Computed values

According to DFT-LDA, a (010)-oriented WSiGe surface (Pmmn, orthorhombic) (film thickness 4.0 Å) has a DOS within ~0.2 eV of EF of 1.159 states/eV per atom.
At the MACE-MPA-0 (machine-learned potential) level, Nb substituting for Sn in Sr3Sn2O7 (Cmcm) (1 in 4) shows a substitution energy of -3.22 eV.